unmodified iridium (111), ordered monolayer of the carboxylic acid C13H23F3O2 (R-COOH → RCOO* + ½ H2, R = 12,12,12-trifluorododecyl), 4.49 molecules per nm², 2 per cell | r2SCAN+rVV10 on rev-vdW-DF2 geometries (remark: not checked against measurements) | surface work function prior to functionalisation 5.64 eV
bare Al(111), ordered monolayer of C6H6O (R-OH → RO* + ½ H2, R = phenyl), 3.63 molecules per nm², 1 per cell | optB88-vdW on rev-vdW-DF2 geometries (remark: not checked against measurements; noisy by about 0.05 eV) | surface work function prior to functionalisation 4.23 eV
unmodified platinum (111), ordered monolayer of the phosphonic acid C8H19O3P (R-PO(OH)2 → RPO3H* + ½ H2, R = octyl), 3.75 molecules per nm², 1 per cell | optB88-vdW on rev-vdW-DF2 geometries (remark: not checked against measurements; noisy by about 0.05 eV) | surface work function prior to functionalisation 6.00 eV
unmodified rhodium (111), ordered monolayer of the phosphonic acid C8H19O3P (R-PO(OH)2 → RPO3H* + ½ H2, R = octyl), 4.02 molecules per nm², 1 per cell | optB88-vdW on rev-vdW-DF2 geometries (remark: not checked against measurements; noisy by about 0.05 eV) | surface work function prior to functionalisation 5.47 eV